PET-MAD-S 1.6 (machine-learned potential) predicts that monoclinic Ga3AlSb2As2 (Cm) has a bulk modulus of 56 GPa.